DFT results

Task: estimate the DFT-r2SCAN result for Cs3Ge9(NH3)2 [P21/c, monoclinic].
Answer: nearest-neighbour bond length d(N–H) 1.02 Å, minimum Ge–Ge interatomic distance 2.47 Å, nearest-neighbour bond length d(Cs–N) 3.26 Å and nearest-neighbour bond length d(Cs–Ge) 3.70 Å

Task: estimate the DFT-HSE06 result for Rb2LiEuBr6 [Fm-3m, cubic].
Answer: theoretical direct band gap 1.47 eV

Task: estimate the r2SCAN+rVV10 result for PdSiS3 [C2/m, monoclinic].
Answer: bulk elastic modulus 28 GPa

Task: estimate the DFT-r2SCAN result for Rb3ScNp2O9 [P-3m1].
Answer: cell volume per atom 15.0 A^3/atom

Task: estimate the DFT-r2SCAN result for Zr3GeO [Cmcm, orthorhombic].
Answer: ε″ (interband, 3 eV) 12 and ε″ (interband, 5 eV) 8.3

Task: estimate the DFT-r2SCAN result for Zn12Sn [I4/mmm, tetragonal].
Answer: spectral width of the indefinite-permittivity range 0.00 eV and mean ε2 over 800–2500 nm (interband only, no Drude term) 118

Q: What does DFT-r2SCAN give for Ca2Ir4PtB4 [Fmmm]?
A: The mean Bader effective charge QB of Ca is 1.44 e, the mean Bader effective charge QB of Ir is -0.61 e, the mean Bader effective charge QB of Pt is -0.81 e and the mean Bader effective charge QB of B is 0.09 e.

Q: What does r2SCAN+U+rVV10 give for NH4CuPO4·H2O [P21/c]?
A: The nearest-neighbour bond length d(H–O) is 0.99 Å, the nearest-neighbour bond length d(N–H) is 1.03 Å, the nearest-neighbour bond length d(P–O) is 1.53 Å and the nearest-neighbour bond length d(Cu–O) is 1.93 Å.

Task: estimate the DFT-r2SCAN result for Sc4Ru2CuAl [R-3m, rhombohedral] (remark: metallic, and in good metals electrons carry most of the heat).
Answer: bulk/shear modulus ratio 2.72, longitudinal acoustic velocity 5.61 km/s, transverse speed of sound 2.79 km/s, average sound velocity 3.13 km/s, Debye temperature θD 361 K and lower limit of lattice thermal conductivity 0.94 W/mK

Q: What does r2SCAN+U give for Cu6MgOF11 [P1, triclinic]?
A: The electron occupation of the 3d subshell per copper atom is 9.3, the normalized first moment of the occupied Cu 3d projected density of states about the VBM is -4.24 eV, the electron occupation of the 2p subshell per oxygen atom is 5.2, the normalized first moment of the occupied O 2p projected density of states about the VBM is -4.51 eV, the electron occupation of the 2p subshell per fluorine atom is 5.7 and the normalized first moment of the occupied F 2p projected density of states about the VBM is -5.31 eV.

Q: What does DFT-r2SCAN give for Sc6Ru5Ga [Immm, orthorhombic]?
A: The formation enthalpy is -0.64 eV atom⁻¹.

Task: estimate the DFT-r2SCAN result for Ca2Au2Ga [Immm, orthorhombic].
Answer: formation enthalpy -0.74 eV atom⁻¹